Computed values

Hg₃Cd₈TcTe₈Se₄ (Cm) by r²SCAN+rVV10 (remark: the magnetic order is undecided) → magnetization M 0.0 μ_B/atom
SrAl2S4 (I422) by DFT-r2SCAN → magnetization M 0.0 μ_B/atom
BaSrC₃ (P2₁/m) by r²SCAN+rVV10 → magnetization M 0.0 μ_B/atom
Ra₄HfZr₂TaO₁₂ (P4/mmm) by DFT-r2SCAN → magnetization M 0.0 μ_B/atom
Bi₃Ni₂CoO₈ (Pmc2₁) by r²SCAN+U → magnetization M 0.0 μ_B/atom
HgPtO2 (P63/mmc) by r²SCAN+rVV10 → magnetization M 0.0 μ_B/atom
NaHf₅Ti₂Si₇Te₇ (C2/c) by DFT-r2SCAN → magnetization M 0.0 μ_B/atom
TlReO₄ (Pbcn) by r²SCAN+rVV10 → magnetization M 0.0 μ_B/atom
LuHfTaO6 (P21/c) by DFT-HSE06 → magnetization M 0.0 μ_B/atom
FeNi₆Al (P4/mmm) by DFT-r2SCAN → magnetization M 0.8 μ_B/atom
NaCaMg₄Cr₄Si₅O₂₀(AsO₄) (I4̄c2) by r²SCANh → magnetization M 0.0 μ_B/atom
FeW₄(N₃)₂₃NF (P1) by r²SCAN+rVV10 → magnetization M 0.0 μ_B/atom
Bi₇Mg₅Te₁₆ (R3m) by r²SCAN+rVV10 → magnetization M 0.0 μ_B/atom
Sr₅LaAlHf₃Ge₂O₁₈ (P3) by DFT-r2SCAN → magnetization M 0.0 μ_B/atom
Y₂CoCuSn₂ (P2₁/m) by DFT-r2SCAN → magnetization M 0.0 μ_B/atom
MnCo₆Ir₂ (P3̄1m) by DFT-r2SCAN → magnetization M 1.7 μ_B/atom
TlIn7P8 (Fmm2) by r²SCAN+rVV10 → magnetization M 0.0 μ_B/atom
Rb₂WSe₄ (Pnma) by DFT-HSE06 → magnetization M 0.0 μ_B/atom
Ba₂MgGe₂ (P4/mbm) by r²SCANh (remark: the magnetic order is undecided) → magnetization M 0.1 μ_B/atom
Bi₄Rh₆O₁₉ (P1) by DFT-r2SCAN → magnetization M 0.0 μ_B/atom
AlHI₂ (P2₁) by r²SCAN+rVV10 → magnetization M 0.0 μ_B/atom
B₃AsP₂ (Cmc2₁) by HSE06+D3 → magnetization M 0.0 μ_B/atom
LaScCCl2 (P21/m) by DFT-r2SCAN → magnetization M 0.0 μ_B/atom
Ti₂NbAu₂B₄ (C2/m) by DFT-r2SCAN → magnetization M 0.0 μ_B/atom
Mg2ZnO3 (Cmc21) by DFT-HSE06 → magnetization M 0.0 μ_B/atom
LaUO4 (I41/amd) by DFT-r2SCAN → magnetization M 0.2 μ_B/atom
LaVO₄ (I4₁/a) by r²SCAN+rVV10 → magnetization M 0.0 μ_B/atom
Rb₃SrIO₆ (R3̄c) by DFT-r2SCAN → magnetization M 0.0 μ_B/atom
NaTiW₅Si₁₂N₂₄ (Pm) by r²SCAN+rVV10 → magnetization M 0.0 μ_B/atom
CuAl₂PN₄ (Pnma) by DFT-r2SCAN → magnetization M 0.0 μ_B/atom
Bi₈Mo₇Se₁₂S₁₄ (R3) by r²SCAN+rVV10 → magnetization M 0.0 μ_B/atom
BaNiC₂ (P4/mmm) by DFT-r2SCAN → magnetization M 0.0 μ_B/atom